Computed values

In2GeSTe2 in I4mm, (100) surface, 8.4 Å film by GGA-PBEsol (remark: doubtful) → density of states within about 0.2 eV of the Fermi level 0.247 states/eV per atom
CaPtGa$_2$ in Cmcm by r²SCAN → density of states within about 0.2 eV of the Fermi level 0.397 states/eV per atom
Zr$_2$Ti$_2$CrN$_5$ in I4/mmm, (110) facet, 4.4 Å thin film by BLYP (remark: doubtful) → density of states within about 0.2 eV of the Fermi level 0.422 states/eV per atom
BaPdSi$_3$ in I4mm by HISS → density of states within about 0.2 eV of the Fermi level 0.318 states/eV per atom
LaNi2Ga in P63/mmc by mBEEF → density of states within about 0.2 eV of the Fermi level 0.682 states/eV per atom
Y$_3$Au$_2$Zn, film with its surfaces parallel to the (110) planes, ≈13 Å thick, Au → Ag substitution at the outermost Au sites by HISS → density of states within about 0.2 eV of the Fermi level 0.541 states/eV per atom
TaPt$_2$, film with its surfaces parallel to the (001) planes, approximately 8 Å in thickness, {11-20}-oriented in the parent hexagonal frame, vanadium in place of the outermost tantalum by GGA-PBEsol → density of states within about 0.2 eV of the Fermi level 0.697 states/eV per atom
Hf$_2$NbAl in Cmcm, (010) facet, 9.9 Å thin film by HSE → density of states within about 0.2 eV of the Fermi level 0.916 states/eV per atom
MgSn$_2$ in C2/m, (110) facet, 12.3 Å thin film by r²SCAN → density of states within about 0.2 eV of the Fermi level 0.413 states/eV per atom
NaPoSe2 in I41/amd, (101) surface, 16.0 Å film by GGA-PBEsol (remark: doubtful) → density of states within about 0.2 eV of the Fermi level 0.290 states/eV per atom
LaZrCu in Cmcm, (001) facet, 4.9 Å thin film by SOGGA → density of states within about 0.2 eV of the Fermi level 1.575 states/eV per atom
AuInSb in P3m1, (11-20) facet, 8.1 Å thin film by HSE → density of states within about 0.2 eV of the Fermi level 0.419 states/eV per atom
Sc$_2$O in P-3m1 by LDA → density of states within about 0.2 eV of the Fermi level 0.972 states/eV per atom, mean Fermi velocity 2.340 10⁵ m/s
Ti$_3$MoCo$_2$ in P4/mmm, (101) facet, 11.4 Å thin film by r2SCAN+rVV10 → density of states within about 0.2 eV of the Fermi level 0.980 states/eV per atom
rock-salt SnAs in Fm-3m by LDA → density of states within about 0.2 eV of the Fermi level 0.327 states/eV per atom, mean Fermi velocity 14.61 10⁵ m/s
Ru$_2$PtGa$_3$ in P4/mmm by r2SCAN+rVV10+SOC → density of states within about 0.2 eV of the Fermi level 0.388 states/eV per atom